Compound  Symmetry  Case  Functional  Remark  Bi site-projected magnetic moment inside the PAW augmentation sphere, defect charge 0 [Bohr magnetons]
zinc-blende ZnS  F-43m  Bi on S's site  DFT-r2SCAN  the spin is unsure  0.42